{"compound": "w-aluminium nitride", "system": "aluminum-site yttrium neighboring aluminum-site hafnium (YAl–HfAl), 0 charge state, S = 1/2, symmetry close to C1", "method": "PBEsol on HSE06 geometries", "integrated spin density summed over all Al sites [electrons]": 0.21, "integrated spin density summed over all Hf sites [electrons]": 0.28, "integrated spin density summed over all N sites [electrons]": 0.32, "integrated spin density summed over all Y sites [electrons]": 0.20}
{"compound": "monoclinic zirconium(IV) oxide", "system": "oxygen-site nitrogen neighboring zirconium-site aluminum (NO–AlZr), charge state +3, total spin 1/2, O site with CN = 3 (avg. O–Zr 2.09 Å), point group ≈ C1", "method": "r2SCAN on HSE06 geometries", "integrated spin density summed over all Al sites [electrons]": 0.01, "integrated spin density summed over all N sites [electrons]": 0.55, "integrated spin density summed over all O sites [electrons]": 0.40, "integrated spin density summed over all Zr sites [electrons]": 0.04}
{"compound": "α-aluminum(III) oxide", "space_group": "No. 167", "system": "aluminum monovacancy neighboring aluminum-site hafnium (VAl–HfAl), -3 charge state, S = 1/2, symmetry close to C1", "method": "DD-PBE0 on HSE06 geometries", "integrated spin density summed over all Al sites [electrons]": 0.04, "integrated spin density summed over all Hf sites [electrons]": 0.68, "integrated spin density summed over all O sites [electrons]": 0.29}
{"compound": "zincblende carborundum", "system": "carbon-site boron neighboring silicon-site aluminum (BC–AlSi), 3C phase, net charge -1, total spin 1/2, approximate point group C3v", "method": "HSE06 hybrid DFT", "integrated spin density summed over all Al sites [electrons]": 0.15, "integrated spin density summed over all B sites [electrons]": 0.48, "integrated spin density summed over all C sites [electrons]": 0.29, "integrated spin density summed over all Si sites [electrons]": 0.08}